## rhombohedral GePbSe2 in R3m, #160
r2SCAN+rVV10 results
D_calc: 7.09 g/cm³
energy above the convex hull of competing phases: 66 meV atom⁻¹
cohesive energy: 3.53 eV/atom

## Cs2TeSe4 in Cmcm
r2SCAN meta-GGA results
electronic contribution to the dielectric constant from r2SCAN: 6.55

## tetragonal B2GaMg2Rh5 in P4/mbm, #127
PBEsol, Reuss's bound at 300 K results
PBEsol Reuss bulk modulus K_R at 300 K: 191.7 GPa

## perovskite NNdO2Ti
r2SCAN meta-GGA results
optical permittivity ε_opt: 8.51
wavenumber of the softest optical phonon: -273 cm^-1
ω_max(Γ) with LO–TO splitting: 799 cm^-1
maximum principal refractive index n_max: 3.30
largest principal value of Z*(Ti): 9.81 e